[r2SCAN meta-GGA] Ni at the symmetric Σ9 (114)[1-10] tilt GB in Mo (bcc), substitutional at Mo site, 1.19 solute atoms/nm²: closest Ni-Mo approach = 2.45 angstrom, net Bader charge of the Ni solute atom = -0.77 e, segregation-induced normal expansion of the grain boundary, relative to the undecorated boundary = -0.09 angstrom